Within rMGGAC, C7H8N4Se (space group P21, monoclinic) is found to have a hole effective mass (harmonic mean over directions) of 3.493 m_0.
Within r2SCAN meta-GGA, SnSi5C6 (space group R3) (-1% uniaxial strain along [0001]) is found to have a hole effective mass (harmonic mean over directions) of 0.596 m_0, a strain energy per atom of 1.799 meV atom⁻¹ and a uniaxial stress (tension positive) of -5.082 GPa.